Formula, Symmetry, Method, Result
Cs2AgF4, Cmce, DFT (r2SCAN), EFG Vzz (Cs) -1.62 ×10²¹ V/m²; Cs-site field-gradient asymmetry parameter 0.00; abs(CQ) for Cs 0.134 MHz; maximum cesium nuclear quadrupole resonance (NQR) frequency 0.029 MHz; EFG Vzz (Ag) -11.3 ×10²¹ V/m²; Ag-site field-gradient asymmetry parameter 0.08
Ti4ZnAl4, I4/mmm, DFT (r2SCAN), EFG Vzz (Ti) 0.59 ×10²¹ V/m²; Ti-site field-gradient asymmetry parameter 0.20; abs(CQ) for Ti 3.50 MHz; maximum titanium nuclear quadrupole resonance (NQR) frequency 0.747 MHz; EFG Vzz (Zn) 3.35 ×10²¹ V/m²; Zn-site field-gradient asymmetry parameter 0.00
La2Rh3Ga, R-3m, DFT (r2SCAN), EFG Vzz (Ga) -7.48 ×10²¹ V/m²; Ga-site field-gradient asymmetry parameter 0.00; abs(CQ) for Ga 30.9 MHz; maximum gallium nuclear quadrupole resonance (NQR) frequency 15.5 MHz
AcAgMgTe3, P21/m, r2SCAN+rVV10, EFG Vzz (Ac) -13.3 ×10²¹ V/m²; Ac-site field-gradient asymmetry parameter 0.58
SrGaSn, P63/mmc, DFT (r2SCAN), EFG Vzz (Ga) 4.48 ×10²¹ V/m²; Ga-site field-gradient asymmetry parameter 0.00; abs(CQ) for Ga 18.5 MHz; maximum gallium nuclear quadrupole resonance (NQR) frequency 9.25 MHz; EFG Vzz (Sn) -8.69 ×10²¹ V/m²; Sn-site field-gradient asymmetry parameter 0.00
Na2Ni5O10, P-1, r2SCAN+U, EFG Vzz (Na) -1.19 ×10²¹ V/m²; Na-site field-gradient asymmetry parameter 0.26; abs(CQ) for Na 3.00 MHz; maximum sodium nuclear quadrupole resonance (NQR) frequency 1.51 MHz
Mg3Zr4, P63/m, DFT (r2SCAN), EFG Vzz (Mg) -0.54 ×10²¹ V/m²; Mg-site field-gradient asymmetry parameter 0.82; abs(CQ) for Mg 2.58 MHz; maximum magnesium nuclear quadrupole resonance (NQR) frequency 0.704 MHz
C10H14AgNO6S, P21, r2SCAN+rVV10, EFG Vzz (S) 1.74 ×10²¹ V/m²; S-site field-gradient asymmetry parameter 0.64; abs(CQ) for S 2.91 MHz; maximum sulfur nuclear quadrupole resonance (NQR) frequency 1.55 MHz
YMg3Pd2, P6/mmm, DFT (r2SCAN), EFG Vzz (Pd) 4.76 ×10²¹ V/m²; Pd-site field-gradient asymmetry parameter 0.00; abs(CQ) for Pd 76.0 MHz; maximum palladium nuclear quadrupole resonance (NQR) frequency 22.8 MHz
Rh2HfIn, I4/mmm, DFT (r2SCAN), EFG Vzz (In) -0.81 ×10²¹ V/m²; In-site field-gradient asymmetry parameter 0.00; abs(CQ) for In 15.1 MHz; maximum indium nuclear quadrupole resonance (NQR) frequency 2.52 MHz
GdMnTeO6, C2/c, r2SCAN+U, EFG Vzz (Gd) -12.0 ×10²¹ V/m²; Gd-site field-gradient asymmetry parameter 0.27; abs(CQ) for Gd 369 MHz; maximum gadolinium nuclear quadrupole resonance (NQR) frequency 187 MHz; EFG Vzz (Mn) -5.29 ×10²¹ V/m²; Mn-site field-gradient asymmetry parameter 0.40
Na2PoCl6, Pnnm, r2SCAN+rVV10, EFG Vzz (Na) -0.20 ×10²¹ V/m²; Na-site field-gradient asymmetry parameter 0.38; abs(CQ) for Na 0.505 MHz; maximum sodium nuclear quadrupole resonance (NQR) frequency 0.259 MHz; EFG Vzz (Po) -5.08 ×10²¹ V/m²; Po-site field-gradient asymmetry parameter 0.38
MnZn5, Amm2, DFT (r2SCAN), EFG Vzz (Mn) -3.25 ×10²¹ V/m²; Mn-site field-gradient asymmetry parameter 0.32; abs(CQ) for Mn 25.9 MHz; maximum manganese nuclear quadrupole resonance (NQR) frequency 7.62 MHz
Mg3HfNi4, P4/mmm, DFT (r2SCAN), EFG Vzz (Hf) 5.51 ×10²¹ V/m²; Hf-site field-gradient asymmetry parameter 0.00; abs(CQ) for Hf 449 MHz; maximum hafnium nuclear quadrupole resonance (NQR) frequency 96.2 MHz
Ca2GeO4, P21/c, DFT (r2SCAN), EFG Vzz (Ge) 4.37 ×10²¹ V/m²; Ge-site field-gradient asymmetry parameter 0.61; abs(CQ) for Ge 20.7 MHz; maximum germanium nuclear quadrupole resonance (NQR) frequency 3.34 MHz
RaMgGe, P4/nmm, DFT (r2SCAN), EFG Vzz (Ra) 9.65 ×10²¹ V/m²; Ra-site field-gradient asymmetry parameter 0.00; EFG Vzz (Mg) 0.04 ×10²¹ V/m²; Mg-site field-gradient asymmetry parameter 0.00; abs(CQ) for Mg 0.203 MHz; maximum magnesium nuclear quadrupole resonance (NQR) frequency 0.061 MHz
SnNbS2, P63/mmc, DFT (r2SCAN), EFG Vzz (Sn) 14.2 ×10²¹ V/m²; Sn-site field-gradient asymmetry parameter 0.00; EFG Vzz (Nb) -4.46 ×10²¹ V/m²; Nb-site field-gradient asymmetry parameter 0.00; abs(CQ) for Nb 34.5 MHz; maximum niobium nuclear quadrupole resonance (NQR) frequency 5.75 MHz
Hf3TiSn2C2, P3m1, DFT (r2SCAN), EFG Vzz (Ti) 1.43 ×10²¹ V/m²; Ti-site field-gradient asymmetry parameter 0.00; abs(CQ) for Ti 8.54 MHz; maximum titanium nuclear quadrupole resonance (NQR) frequency 1.83 MHz
AgCuHfSe3, Cmcm, DFT (r2SCAN), EFG Vzz (Ag) -1.55 ×10²¹ V/m²; Ag-site field-gradient asymmetry parameter 0.31; EFG Vzz (Cu) 0.84 ×10²¹ V/m²; Cu-site field-gradient asymmetry parameter 0.42; abs(CQ) for Cu 4.44 MHz; maximum copper nuclear quadrupole resonance (NQR) frequency 2.28 MHz
K2SiO2(NH2)2, P21/c, DFT (r2SCAN), EFG Vzz (Si) -2.90 ×10²¹ V/m²; Si-site field-gradient asymmetry parameter 0.75
RbTl2VF6, P21/c, r2SCAN+U, EFG Vzz (Rb) -5.69 ×10²¹ V/m²; Rb-site field-gradient asymmetry parameter 0.41; abs(CQ) for Rb 18.4 MHz; maximum rubidium nuclear quadrupole resonance (NQR) frequency 9.44 MHz; EFG Vzz (Tl) -6.58 ×10²¹ V/m²; Tl-site field-gradient asymmetry parameter 0.69
LiBa3TcO6, C2/c, DFT (r2SCAN), EFG Vzz (Li) -0.187 ×10²¹ V/m²; Li-site field-gradient asymmetry parameter 0.17; abs(CQ) for Li 0.181 MHz; maximum lithium nuclear quadrupole resonance (NQR) frequency 0.091 MHz; EFG Vzz (Tc) -8.90 ×10²¹ V/m²; Tc-site field-gradient asymmetry parameter 0.27
TaIrGa, P-6m2, DFT (r2SCAN), EFG Vzz (Ta) -22.2 ×10²¹ V/m²; Ta-site field-gradient asymmetry parameter 0.00; abs(CQ) for Ta 1700 MHz; maximum tantalum nuclear quadrupole resonance (NQR) frequency 364 MHz; EFG Vzz (Ga) 13.5 ×10²¹ V/m²; Ga-site field-gradient asymmetry parameter 0.00
RbK4CuO2Se, P4/mmm, r2SCAN+rVV10, EFG Vzz (Rb) -9.02 ×10²¹ V/m²; Rb-site field-gradient asymmetry parameter 0.00; abs(CQ) for Rb 29.1 MHz; maximum rubidium nuclear quadrupole resonance (NQR) frequency 14.6 MHz; EFG Vzz (K) -5.71 ×10²¹ V/m²; K-site field-gradient asymmetry parameter 0.09